* SrVO3F (R3, rhombohedral): DFT-r2SCAN density 3.94 g cm⁻³, E_hull (compound itself excluded from the hull) 12 meV atom⁻¹, energy of cohesion 5.81 eV atom⁻¹
* Fe6Rh2Pt (P-3m1, trigonal): DFT-r2SCAN volume 13.0 Å^3/atom
* Y2MgO4 (P2_1/m, monoclinic): DFT-r2SCAN density 4.46 g cm⁻³, E_hull (compound itself excluded from the hull) 122 meV atom⁻¹, energy of cohesion 6.54 eV atom⁻¹
* Mg2BPN4 (I-4): DFT-r2SCAN modulus of rigidity 119 GPa, tensile modulus 301 GPa
* YZr4O9 (P1, triclinic): DFT-r2SCAN modulus of rigidity 77 GPa, tensile modulus 204 GPa
* CaAu2Al (Pnma, orthorhombic): DFT-r2SCAN volume 20.4 Å^3/atom
* Zr2MoN4 (Pnma, orthorhombic): the learned potential PET-MAD, at its own relaxed structure and not DFT's MLIP-relaxed volume 10.89 Å^3/atom, formation energy from a machine learning potential at its own optimized geometries -1.374 eV atom⁻¹, machine-learned force field energy above the hull of competing phases at MLFF-optimised geometries 19 meV atom⁻¹
* HfNbFe3Rh (P4mm, tetragonal): DFT-r2SCAN density 10.25 g cm⁻³, E_hull (compound itself excluded from the hull) 152 meV atom⁻¹, energy of cohesion 5.55 eV atom⁻¹, DOS at the Fermi level 0.87 per eV per atom